First-principles data

Formula & Space group & Functional & Remark & ΔH$_{mix}$ relative to Al$_2$S$_3$ (Imm2) and Al$_2$Se$_3$ (Imm2) [meV per atom] \\
\hline
monoclinic Al$_2$SeS$_2$ & Cc & SCAN & doubtful: it includes the strain energy of another functional's geometry & 5.465 \\
monoclinic ordered Al$_2$Se$_{2.5}$S$_{0.5}$ & Cm & rev-vdW-DF2 & doubtful: it includes the strain energy of another functional's geometry & 2.948 \\